First-principles data

r2SCAN meta-GGA predicts that MnCo3 (Immm, no. 71) has a ρ × λ (worst axis) of 9.18 ×10⁻¹⁶ Ω m² and a charge-current spin polarization Pj of 50 %. r2SCAN meta-GGA predicts that CaYCu2 (P4/mmm, no. 123) has a ρ × λ (worst axis) of 12.7 ×10⁻¹⁶ Ω m². r2SCAN meta-GGA predicts that Ta4V2C3S3 (C2/c, no. 15) has a ρ × λ (worst axis) of 60.3 ×10⁻¹⁶ Ω m². r2SCAN meta-GGA gives Ni2Pd6Ag (P-6m2, no. 187) a ρ × λ (worst axis) of 59.9 ×10⁻¹⁶ Ω m². r2SCAN meta-GGA gives Nb5GaGe2 (I4/mcm, no. 140) a ρ × λ (worst axis) of 33.0 ×10⁻¹⁶ Ω m². r2SCAN meta-GGA predicts that ZrPd6Zn (P4/mmm, no. 123) has a ρ × λ (worst axis) of 17.5 ×10⁻¹⁶ Ω m². r2SCAN meta-GGA predicts that Mg2IrCu (P4/mmm) has a ρ × λ (worst axis) of 30.1 ×10⁻¹⁶ Ω m². r2SCAN meta-GGA gives Sc2Au2Ga (P4/mbm, no. 127) a ρ × λ (worst axis) of 24.7 ×10⁻¹⁶ Ω m².